DFT results

r²SCAN on HSE06 geometries gives a substitutional copper dopant (CuSi) in diamond cubic silicon (Fd-3m) (charge -2, spin 1/2, about Cs symmetry, nucleus: Si with 4 Si at 2.36 Å, 7.54 Å from the atom with the most spin, mean of 2 alike) (remark: the isotropic part lacks core polarization) an A_iso(²⁹Si) of -20.1 MHz and an anisotropic part b of the silicon-29 hyperfine interaction (where A∥ = a + 2b) of -2.47 MHz.